Computed values

gallium aluminum arsenide (Ga7Al4As11) (No. 156) by r2SCAN meta-GGA => modulus of rigidity (G) 46 GPa, elastic modulus 115 GPa